DFT results

According to PBEsol on HSE06+D3(BJ) geometries, an S vacancy (charge 0; 1.5 Å into the monolayer WS2 from the interface; nearest its centre are W at 2.4 Å, W at 2.4 Å and W at 2.4 Å) in a stack of amorphous HfO2 on monolayer WS2 (remark: atoms' shifts narrowly missed their lab check; one small model of the interface) has a defect-induced W 4f core-level binding-energy shift without final-state effects, for an individual atom 3.9 Å from the defect centre of 0.04 eV, an average initial-state W 4f BE shift due to the defect for 2 atoms 4.0 Å from its center of 0.04 eV, a defect-induced Hf 4f core-level binding-energy shift without final-state effects, for an individual atom 4.0 Å from the defect centre of -0.01 eV and a defect-induced O 1s core-level binding-energy shift without final-state effects, for an individual atom 4.1 Å from the defect centre of -0.01 eV.

According to PBEsol on HSE06+D3(BJ) geometries, a Se vacancy with added 2 H (charge +2; 1.3 Å into the monolayer WSe2 from the interface; nearest its centre are H at 1.5 Å, W at 2.2 Å and H at 2.3 Å) in a stack of non-crystalline HfO2 on top of a single WSe2 monolayer (remark: atoms' shifts narrowly missed their lab check; one small model of the interface) has a defect-induced W 4f core-level binding-energy shift without final-state effects, for an individual atom 3.3 Å from the defect centre of 0.58 eV, a defect-induced Se 3d core-level binding-energy shift without final-state effects, for an individual atom 3.3 Å from the defect centre of 0.38 eV, a defect-induced O 1s core-level binding-energy shift without final-state effects, for an individual atom 3.3 Å from the defect centre of 0.33 eV, a defect-induced Se 3d core-level binding-energy shift without final-state effects, for an individual atom 3.5 Å from the defect centre of 0.38 eV, a defect-induced Se 3d core-level binding-energy shift without final-state effects, for an individual atom 3.9 Å from the defect centre of 0.42 eV and a defect-induced Se 3d core-level binding-energy shift without final-state effects, for an individual atom 4.1 Å from the defect centre of 0.32 eV.